DFT results

MgO, H interstitial, M_tot = 0 μ_B at q = +1, M_tot = 1 μ_B at q = 0 | HISS (remark: one charge is never the lowest (negative U); from an extrapolated curve; such values missed their lab check) | Franck–Condon relaxation energy in charge state 0 after a vertical transition from charge state +1: 3.28 eV
cubic BAs [F-43m], K-on-B substitution | HSE06 hybrid DFT (remark: not converged with the cell's size; unreliable, as a larger cell changes the relaxation energy greatly) | structural relaxation energy after a defect of charge -1 captures a hole: 0.20 eV | average phonon energy ⟨ħω⟩ for hole trapping at a defect of charge -1: 42 meV
β-Si3N4 [P63/m], Ge on Si's site next to Ge on Si's site, net spin 1 μB at charge -1 and 0 μB at charge -2, in a metastable form at charge -2 | r2SCAN meta-GGA (remark: one charge is never the lowest (negative U); such values missed their lab check) | Franck–Condon relaxation energy in charge state -1 after a vertical transition from charge state -2: 1.56 eV | S (q = -1, from the q = -2 geometry): 40 | ħω_eff, charge state q = -1, along the -1/-2 configuration coordinate: 36 meV | Franck–Condon relaxation energy in charge state -2 after a vertical transition from charge state -1: 1.24 eV | S (q = -2, from the q = -1 geometry): 28 | ħω_eff, charge state q = -2, along the -1/-2 configuration coordinate: 39 meV
4H-SiC, missing C atom adjacent to a B-on-C substitution, C(k) and C(k) sites, total magnetization 1 μ_B (q = 0) and 0 μ_B (q = -1) | HSE06 hybrid DFT (remark: such values missed their lab check) | Franck–Condon relaxation energy in charge state 0 after a vertical transition from charge state -1: 0.68 eV | S (q = 0, from the q = -1 geometry): 17 | ħω_eff, charge state q = 0, along the 0/-1 configuration coordinate: 37 meV | Franck–Condon relaxation energy in charge state -1 after a vertical transition from charge state 0: 0.69 eV | S (q = -1, from the q = 0 geometry): 15 | ħω_eff, charge state q = -1, along the 0/-1 configuration coordinate: 41 meV
InP, Na-on-In substitution, M_tot = 0 μ_B at q = 0, M_tot = 1 μ_B at q = -1 | DD-r²SCAN (remark: the spin is unsure; from an extrapolated curve; such values missed their lab check) | Franck–Condon relaxation energy in charge state 0 after a vertical transition from charge state -1: 0.82 eV | Franck–Condon relaxation energy in charge state -1 after a vertical transition from charge state 0: 1.84 eV
GaN, missing Ga atom adjacent to an In-on-Ga substitution, M_tot = 1 μ_B at q = -2, M_tot = 0 μ_B at q = -3 | HSE06 hybrid DFT (remark: such values missed their lab check) | Franck–Condon relaxation energy in charge state -2 after a vertical transition from charge state -3: 0.52 eV | S (q = -2, from the q = -3 geometry): 12 | ħω_eff, charge state q = -2, along the -2/-3 configuration coordinate: 34 meV | Franck–Condon relaxation energy in charge state -3 after a vertical transition from charge state -2: 0.61 eV | S (q = -3, from the q = -2 geometry): 14 | ħω_eff, charge state q = -3, along the -2/-3 configuration coordinate: 37 meV
BN [F-43m], Cu-on-B substitution, M_tot = 1 μ_B at q = -1, M_tot = 0 μ_B at q = -2 | r2SCAN meta-GGA (remark: such values missed their lab check) | Franck–Condon relaxation energy in charge state -1 after a vertical transition from charge state -2: 0.41 eV | S (q = -1, from the q = -2 geometry): 3.5 | ħω_eff, charge state q = -1, along the -1/-2 configuration coordinate: 99 meV | Franck–Condon relaxation energy in charge state -2 after a vertical transition from charge state -1: 0.41 eV | S (q = -2, from the q = -1 geometry): 3.5 | ħω_eff, charge state q = -2, along the -1/-2 configuration coordinate: 102 meV
cubic Y2O3 [Ia-3], H interstitial, spin magnetic moments of 1 and 0 μB in charge states 0 and -1, respectively, metastable in charge state 0 | r2SCAN meta-GGA (remark: one charge is never the lowest (negative U); from an extrapolated curve; such values missed their lab check) | Franck–Condon relaxation energy in charge state 0 after a vertical transition from charge state -1: 1.05 eV | S (q = 0, from the q = -1 geometry): 30